Q: What does r2SCAN meta-GGA give for an O atom (bonded to 1 In, 1 Ga and 1 Zn; to 1 In and 2 Ga without the defect; 2.58 Å from the defect) at interstitial H (charge -1; as H on metal; nearest metals Ga at 1.6 Å, Zn at 1.7 Å, Ga at 2.5 Å, Ga at 3.0 Å and In at 3.0 Å) in amorphous 2:3:1 indium-gallium-zinc oxide (remark: not checked against measurements; a learned potential made the glass; usually not the lowest form at this charge; includes a lasting rearrangement of the glass; without the cell's charged background, about 0.2 eV higher per unit of positive charge; with the core hole its sign may differ)?
A: The initial-state ΔBE(O 1s) vs. the O mean in the defect-free film is -0.13 eV and the change in the atom's initial-state O 1s binding energy on introducing the defect is 0.04 eV.

Task: estimate the ωB97M-V//r2SCAN+rVV10 result for an inhibitor layer of HCOOH (bound by HCOOH + OH* → CHO2* + H2O) on non-crystalline SiO2 with 4.1 surface OH groups per square nanometer (1.45 nm² of surface per supercell) (remark: r2SCAN+rVV10 missed its lab check on layers' densities and losses; one patch of a glass that a learned potential made; the slab has a lower form).
Answer: stepwise reaction energy per added molecule for a coverage increase from 0 to 0.7 molecules/nm² -0.05 eV, stepwise reaction energy per added molecule for a coverage increase from 0.7 to 1.4 molecules/nm² 0.09 eV, stepwise reaction energy per added molecule for a coverage increase from 1.4 to 2.1 molecules/nm² 0.32 eV, stepwise reaction energy per added molecule for a coverage increase from 2.1 to 2.8 molecules/nm² 0.24 eV and stepwise reaction energy per added molecule for a coverage increase from 2.8 to 3.4 molecules/nm² 0.32 eV

Q: What does r2SCAN meta-GGA give for an H atom in an interstitial position near the boundary between nitrided SiO2 and 4H-SiC polar faces (2.1 Å into the 4H-SiC from interface 2, the C face, (000-1), of 4H-SiC against nitrided SiO2, bonded to 1 C at charge +1, bonded to 1 C at charge -1, Fermi level at the VBM of 4H-SiC, against H2 molecules) (remark: one site in one model; not checked against measurements)?
A: The E_form(q = +1) is 0.00 eV, the E_form(q = 0) is 0.73 eV and the E_form(q = -1) is 1.94 eV.

Q: What does LC-ωPBE-D3(BJ)/SMD//B3LYP-D4 give for the cleavage of the Y–O bond by aqueous OH⁻ in the YCl2(H2O)-OY(OH)2(H2O) cluster model of Y2O3 (hydrolysis reaction, 3 additional explicit waters, etchant concentration 1 mol/L) (remark: this method missed its lab check; the change with temperature is unreliable; rough, as its top isn't a saddle; the metal has fewer neighbors than in many solids, so may react far more easily than its film; the metal may hold too few waters; ωB97M-V's barriers on metals are below measured ones; forms with a further bridge, which can be much lower, were left out)?
A: The log₁₀(k_TST/s⁻¹) per bond (80 °C, [etchant] = 1 M) is 5.3.

Task: estimate the r2SCAN+rVV10//rev-vdW-DF2 result for the reaction cyclo[C(CHCH3)CHCHCHCH]* → cyclo[C(CHCH2)CHCHCHCH]* + H* on Ru/Si-terminated CsCl-type RuSi(110) (remark: not checked against measurements).
Answer: energy change of the surface reaction, each species adsorbed on its own 0.16 eV

Task: estimate the HSE06 hybrid DFT result for an indium substitutional on hafnium in monoclinic HfO2 (P2_1/c) (charge +1, spin 1, about C1 symmetry, nucleus: O with 2 Hf at 2.07 to 2.10 Å and 1 In at 2.08 Å, 2.77 Å from the atom with the most spin) (remark: a lower, rearranged state exists).
Answer: oxygen-17 hyperfine interaction tensor eigenvalue closest to zero -0.60 MHz, oxygen-17 hyperfine interaction tensor eigenvalue with the middle absolute value -6.80 MHz, ¹⁷O HFC principal value Aii (greatest in magnitude) -13.2 MHz and core-polarisation term of the isotropic ¹⁷O HFCC 5.08 MHz

Task: estimate the PBEsol (partly with r2SCAN force constants) + T-matrix and Boltzmann transport result for an oxygen interstitial in AlN (neutral charge state, defect density 1×10²⁰ cm⁻³) (remark: the same calculation in r2SCAN missed its lab check).
Answer: average phonon-defect relaxation rate 1/τ at 2 THz, force-constant change only 0.45 ns⁻¹, average phonon-defect relaxation rate 1/τ at 3 THz, force-constant change only 2.5 ns⁻¹, average phonon-defect relaxation rate 1/τ at 4 THz, force-constant change only 9.4 ns⁻¹, average phonon-defect relaxation rate 1/τ at 6 THz, force-constant change only 92 ns⁻¹, average phonon-defect relaxation rate 1/τ at 8 THz, force-constant change only 73 ns⁻¹ and average phonon-defect relaxation rate 1/τ at 12 THz, force-constant change only 48 ns⁻¹

Task: estimate the r2SCAN-D4//ωB97X-D3(BJ) result for gaseous StBu (name: tert-butanethiyl radical) (remark: not checked against measurements).
Answer: vertical ionization potential 8.65 eV, IE_ad (rearranged cation structure) 6.24 eV, EA_v 1.86 eV and first VDE of the corresponding monoanion 1.99 eV

Task: estimate the transition-state theory on optB88-vdW//r2SCAN+rVV10 result for the reaction MoO2(acac)* + H2 → MoHO2* + Hacac on β-Si3N4(0001) with 6.0 OH and 6.0 NH per nm², carrying the product of O-H* + MoO2(acac)2 → O-MoO2(acac)* + Hacac (1.50 nm² cell, gas at 10 Pa) (remark: not checked against measurements; the slab has a lower form).
Answer: Arrhenius activation energy Ea with the adsorbed state as initial state, T = 250 °C 1.26 eV, log10(k/s⁻¹) from the adsorbed state at 250 °C -2.5, log10 of the reverse rate constant in s⁻¹ at 250 °C 11.0, Arrhenius desorption energy E_des of the gaseous product, T = 250 °C 0.85 eV, log10 of the rate coefficient for desorption of the gaseous product in s⁻¹ at 250 °C 10.0 and log10 of the reactive uptake coefficient at 250 °C -16.0

Task: estimate the r2SCAN ΔSCF result for B on Si's site next to O on N's site in Si2N2O (Cmc21) (charge 0, atom: O with 2 Si at 1.64 to 1.65 Å, part of the defect) (remark: such values missed their lab check).
Answer: O 1s core-level shift relative to the perfect crystal 0.37 eV, O 1s initial-state CLS vs. defect-free bulk 0.36 eV and screening contribution to the O 1s binding-energy shift with respect to the pristine crystal 0.01 eV

Q: What does HSE06 hybrid DFT give for an iron interstitial in zinc blende BP (F-43m) (remark: a lower state may be missing; this method missed its lab check)?
A: The most positive stable charge is 1 e and the minimum stable charge state is 0.00 e.

Task: estimate the harmonic transition-state theory on rev-vdW-DF2 result for scission of SiH2I2* into SiHI2* and H* on the (011) face of IrSi terminated by Si (axes b < a < c) (remark: this method missed its lab check on barriers; it probably has a faster way to split).
Answer: log10(kf/s⁻¹) at 200 °C 12.3, log10(kf/s⁻¹) at 300 °C 12.3, log10(kf/s⁻¹) at 400 °C 12.3, log10(k_rev/s⁻¹) at 300 °C, per site at unit coverages -2.6 and common logarithm of the reaction probability per molecule striking the surface from the gas at 300 °C 0.0